Calculated properties

1. YSc4AlN6 [P-3m1]: DFT (LDA) formation energy -2.1 eV per atom